Simulation summary

formula; symmetry; case; functional; remark; result
monoclinic Ga₂O₃; -; defect pair of Ge at the Ga position and Ca at the Ga position (GeGa–CaGa), charge +1, spin 1/2, on the Ga site with 4 O at a mean 1.84 Å and the Ga site with 6 O at a mean 2.00 Å, about C1 symmetry, nucleus: Ga with 6 O at 1.94 to 2.09 Å, 4.4 Å from the atom with the most spin; DD-PBE0 on HSE06 geometries; -; "e²qQ/h for ⁶⁹Ga 12.3 MHz; integrated spin magnetization in the atom's Voronoi volume 0.000 electrons"
monoclinic HfO₂; P2₁/c, no. 14; defect pair of an O monovacancy and S at the O position (VO–SO), charge -2, on the O site with 3 Hf at 2.04 to 2.14 Å, atom: S with 4 Hf at 2.39 to 2.50 Å and 6 O at 2.54 to 3.04 Å, part of the defect; HSE06 ΔSCF on r²SCAN geometries; such values missed their lab check, which had only other elements; S 2p core-level binding energy shift relative to substitutional S on the O site in charge state 0 -0.38 eV